First-principles data

optB88-vdW//r2SCAN+rVV10 run on clean (110) surface of tungsten, reaction Hf(MeCp)2Me(OMe) → Hf(MeCp)2(OMe)* + Me* (Hf(MeCp)2Me(OMe) = methoxo(methyl)bis(methylcyclopentadienyl)hafnium) at a full inhibitor layer of ethanol (bound by EtOH → C2H5O* + ½ H2; 6.7 per nm²), surface cell area 1.48 nm² (remark: not checked against measurements; a product has no bond to the surface, and might desorb; the inhibitors move aside, over an unknown barrier) finished: reaction energy from the separated reactants to the adsorbed products = 0.45 eV
rev-vdW-DF2 run on pristine (111) facet of Ag, ordered monolayer of the carboxylic acid C19H38O2 (R-COOH → RCOO* + ½ H2, R = octadecyl), Γ = 4.63 molecules nm⁻², 1/cell (remark: this kind of calculation missed its lab check; such tilts were far too large) finished: θ_tilt of the chains (vs surface normal) = 37 degrees
DFT-PBEsol run on Al grain-boundary diffusion in fcc Cu along the Σ5 (310)[001] symmetric tilt boundary (remark: the same calculation in r2SCAN missed its lab check) finished: energy barrier for migration along [001] of the pair formed by Al on a Cu site and a Cu vacancy = 0.66 eV, energy barrier for migration along [13̄0] of the pair formed by Al on a Cu site and a Cu vacancy = 0.83 eV, Al interstitial(cy) migration barrier along [001] = 0.62 eV
r2SCAN+rVV10 run on 3-atom Co cluster on the bare TiN(100) surface, lowest-energy structure found, unreacted with the surface (remark: this method missed its lab check; the reference is hcp Co, though this method puts fcc lower) finished: energy per atom relative to the bulk metal = 1.80 eV
LC-ωPBE-D3(BJ)/SMD//B3LYP-D4 run on F⁻-assisted reaction Si(OSiH₃)(OH)₂-OSiH₃ + H2O (aq, Si-O cleavage, SiO₂ cluster model), 3 additional explicit water molecules, 1 M etchant, associative mechanism (remark: this method missed its lab check) finished: relative Gibbs energy of intermediate 3 (adduct, 25 °C, separated reactants = 0) = 71.2 kJ mol⁻¹, relative Gibbs energy of TS4 (Si-O bond breaking, 25 °C, separated reactants set to zero) = 76.5 kJ mol⁻¹, Gibbs free energy change from the separated reactants to the product complex at 25 °C = 23.3 kJ mol⁻¹
DFT-r2SCAN run on amorphous indium-zinc oxide (5:1 In:Zn), Zn atom (bonded to 4 O; 2.60 Å from the defect) at an O vacancy (charge 0; the missing O was bonded to 1 In and 2 Zn; nearest metals In at 1.7 Å, Zn at 1.7 Å, Zn at 2.6 Å, In at 3.5 Å and In at 3.6 Å) (remark: such values missed their lab check; a learned potential made the glass) finished: QCC C_Q for Zn-67 = -26.0 MHz, asymmetry parameter of the nuclear quadrupole interaction = 0.82
ωB97X-D3(BJ) run on gaseous Te(SiMe3)Cl⁻, doublet, anion of: chloro(trimethylsilyl)tellurium finished: zero-point energy = 3.067 eV
DFT-HSE06 run on c-boron nitride, S on the N site (SN), charge state +1 finished: separation between the sulfur atom and each of its 4 nearest boron atoms = 1.77 Å, harmonic sulfur–boron stretch constant for the 4 closest boron atoms = 18.5 eV/Å²
transition-state theory on ωB97M-V//r2SCAN+rVV10 run on amorphous Si3N4 with 4.3 NH2 and 4.3 NH per nm², reaction N-H* + Hf(OiPr)4 → N-Hf(OiPr)3* + iPrOH (Hf(OiPr)4 = tetraisopropoxohafnium) at a full inhibitor layer of acetic acid (bound by AcOH + NH2* → C2H3O2* + NH3; 4.3 per nm²), 1.16 nm² cell, gas at 10 Pa (remark: not checked against measurements; crowded by its periodic images; its edge-sharing tetrahedra may be unusually reactive; one patch of a glass that a learned potential made; the slab has a lower form; with estimated vibrations) finished: activation energy for reaction out of the adsorbed state from the Arrhenius equation at 250 °C = 1.63 eV, log10 of the surface reaction rate constant relative to the adsorbed state, k in s⁻¹, T = 250 °C = -2.6
LC-ωPBE-D3(BJ)/SMD//B3LYP-D4 with no outer waters run on aqueous conversion of [Cu(HSO4)(H2O)3] (distorted seesaw, singlet, ligand bound by 1 sulfuryl O, protonated at sulfuryl O) to [Cu(HSO4)(H2O)] (linear, singlet, ligand bound by 1 sulfuryl O, protonated at sulfuryl O), balanced by liquid water; ligand, in any protonation state: sulfate (remark: not checked against measurements) finished: ΔG°(25 °C) = -1.8 kJ mol⁻¹
r2SCAN+rVV10 run on layered hexagonal (held flat) Zn0.67Mg0.33O with uncompensated vacancies on 6.25% of the O sites, stress-free, one quasi-random Zn32Mg16O45 cell finished: effective coordination of Zn atoms = 4.2, mean bond distance of Zn to its bonded neighbours = 2.037 Å, effective coordination of Mg atoms = 4.7, mean bond distance of Mg to its bonded neighbours = 2.023 Å, effective coordination of O atoms = 4.6, mean bond distance of O to its bonded neighbours = 2.030 Å
ωB97M-V//r2SCAN+rVV10 run on α-cristobalite SiO₂(101) with single silanols (one OH per surface Si) at 4.9 per nm², reaction O-SiH2(NEt2)* + O → O-SiH(NEt2)* + OH (hydrogen abstraction by a radical; following O-H* + SiH2(NEt2)2 → O-SiH2(NEt2)* + HNEt2; the grafted Si is bonded to one O of the surface), 1.63 nm² supercell (remark: not checked against measurements; a lower path may exist; a spin crossing wasn't calculated; the path was followed in a higher electronic state; the saddle may be that of another motion) finished: E_a (relative to the adsorbed state) = 0.00 eV, apparent barrier referenced to separated reactants = -0.13 eV, backward barrier from the adsorbed products = 6.37 eV, energetic span of the reaction path, desorption included (largest rise from any state to a later one) = 6.21 eV
PW6B95-D3(BJ)//ωB97X-D3(BJ) run on gas-phase reaction CH3CH2SH + Si(OCH3)(OSiH3)3 → Si(OH)(OSiH3)3 + CH3CH2SCH3, second reactant: a molecular model of a methoxy group; surface modeled: silica (remark: not checked against measurements) finished: enthalpy barrier at 298 K with respect to the free reactants on the singlet potential energy surface = 266.7 kJ mol⁻¹
r2SCAN ΔSCF run on amorphous Ta₂O₅ layer between (001)-oriented TiN electrodes with an additional 5.2 oxygen atoms per square nanometre, Ti atom (bonded to 1 O at 1.80 Å and 5 N at 2.13 to 2.35 Å; in the electrode's outer plane) in a stack (remark: atoms' shifts narrowly missed their lab check; one small model of the interface) finished: BE(Ti 2p3/2) from the Fermi level after calibration against a single measured line = 456.09 eV, relative Ti 2p binding energy (mean line inside the electrode set to zero) = 1.04 eV
ωB97M-V//ωB97X-D3(BJ) run on gaseous HfF3, name: hafnium trifluoride (remark: not checked against measurements) finished: ionization energy without geometry relaxation = 8.34 eV, adiabatic ionization potential = 7.99 eV, vertical electron affinity EA_v = 1.23 eV, adiabatic electron affinity = 1.24 eV, anion vertical detachment energy = 1.33 eV
HSE06+rVV10 on r2SCAN+rVV10 geometries run on one Mn atom on free-standing monolayer 1H-WS2 with two S vacancies, one in each face and as close as they can be, where it lands, in a periodic sheet of 79 atoms finished: E_HOMO − E_vac (atom side) = -5.58 eV, LUMO energy relative to the vacuum level on the atom's side = -3.93 eV
RPBE//rev-vdW-DF2 run on the reaction Mo(PhEt)2(g) + 22/3 (CH3)2NNH2(g) → Mo(s) + 22/3 CH3NCH2(g) + 22/3 HCN(g) + 26/3 CH4(g), PhEt: ethylbenzene (remark: this method missed its lab check, putting depositions too far uphill) finished: electronic energy of reaction = 0.31 eV, ΔG at 200 °C with each gas at 1 bar = -13.05 eV, ΔG at 300 °C with each gas at 1 bar = -15.46 eV, ΔG at 400 °C with each gas at 1 bar = -17.87 eV
CCSD(T)//ωB97X-D3(BJ) run on the gas-phase dissociative electron attachment e⁻ + SiHBr2 → SiHBr + Br⁻ (remark: not checked against measurements) finished: E_th (thermochemical, 0 K) = -0.70 eV
ωB97X-D3(BJ) run on gaseous SiFI2, name: fluorodiiodosilyl radical finished: zero-point energy = 0.132 eV
r2SCAN+rVV10 run on wurtzite AlN co-doped with Mg (16.7% of cation sites) and Ta (8.33% of cation sites), (0001) film, +3% epitaxial strain, one Al₃₆Mg₈Ta₄N₄₈ SQS supercell finished: average Born effective charge of Al perpendicular to the c axis = 2.61 e, mean c-axis Born effective charge of Al = 2.78 e, average Born effective charge of Mg perpendicular to the c axis = 1.82 e, mean c-axis Born effective charge of Mg = 2.07 e, average Born effective charge of Ta perpendicular to the c axis = 3.62 e, mean c-axis Born effective charge of Ta = 4.51 e
DFT-r2SCAN run on TiAl (titanium aluminide) (P4/mmm, No. 123), substrate-free layer, 3.05 nm thick, parallel to the (001) plane, indices of the four-atom cell, 15 atomic layers, both faces Al-terminated, 300 K, current along [1-10] (remark: not checked against measurements) finished: Sharvin conductance per unit width = 28.2 G₀/nm, ballistic conductance per unit cross-sectional area = 0.716 ×10¹⁵ S/m², area-normalized ballistic conductance relative to bulk = 0.851, relative conductivity σ/σ_bulk (constant-τ approximation, same τ for both) = 0.780
PBEsol on r2SCAN geometries run on F-modified (100) Si (2×1 reconstruction, starting termination of one H per dimer atom, 1.7 F-for-H substitutions per nm²), recoil ejection of SiF from the surface, whole SiF group kicked along the outward surface normal, 3 Si–Si bonds to the surface, group's Si atom 1.51 Å below the topmost atom, 1.18 nm² cell, 0 K (remark: the same calculation in r2SCAN missed its lab check on differences between elements' cohesive energies) finished: neutral SiF removal energy at frozen geometry = 6.41 eV
transition-state theory on rev-vdW-DF2//r2SCAN+rVV10 run on w-CoO(0001) with a bridging OH density of 5.7 × 10¹⁴ cm⁻² (Co native oxide model), acetylacetone (enol) adsorbed, 1.40 nm² surface unit cell, gas-phase pressure of 10 Pa (remark: not checked against measurements; this method nearly closes the oxide's gap) finished: log₁₀ of the equilibrium fractional surface coverage of the undissociated molecule at 250 °C, reactions excluded = -8.7
r2SCAN+rVV10 on rescaled rev-vdW-DF2 geometries run on interstitial nitrogen just below the aluminum-terminated (100) surface of RuAl, N coverage 9.8 atoms/nm² (7 per cell), most weakly bound atom at its most stable site 2.15–4.3 Å below the surface, the rest staying adsorbed (remark: the same calculation in rev-vdW-DF2 missed its lab check on pure metals) finished: energy relative to the N adatom = 1.46 eV